Simulation summary

compound & space group & system & method & remark & calculated smallest direct gap [eV] & measured \\
\hline
Li2CdSiSe4 & I-4 & -1.6% uniaxial strain along [100] & DFT-r2SCAN & - & 2.990 & - \\
Cu3NbSe3Te & R3m & - & MGGAC & - & 1.910 & - \\
MgCu2SiS4 & Pmn21 & -3.6% biaxial strain in the (010) plane, other dimensions held & DFT-r2SCAN & - & 2.514 & unstrained MgCu2SiS4 (orthorhombic, Pmn21): band gap = 3.2 eV \\
Au1 C1 N1 O1 & Cmcm & in the unit cell of AgNCO & HSE06+D3 & doubtful: it relaxed to a cell whose proportions differ from the given one's by over 8% & 2.244 & - \\
Mg1 Pb3 S3 Se1 & R3m & - & sX-LDA & - & 0.812 & - \\
In1 Lu1 N4 Sc2 & P4/mmm & - & mTASK & - & 1.112 & - \\
Pb4SSe2Te & C2/m & - & DFT-HSE06 & - & 0.912 & - \\
InGa4P2As3 & R3m & - & DFT-HSE06 & - & 1.412 & - \\
Cs4 H4 Pd1 Pt1 & Cmmm & - & DFT-HSE06 & - & 1.926 & - \\
Be2 P2 Sr1 & P-3m1 & - & MS2 & - & 1.507 & - \\
Be1 Se1 Te1 Zn1 & Pmm2 & uniaxially strained by +3.6% along [001], zero transverse strain & WC & - & 1.265 & - \\
NaLiSc2Te4 & I-4 & - & DFT-PBEsol & - & 2.165 & - \\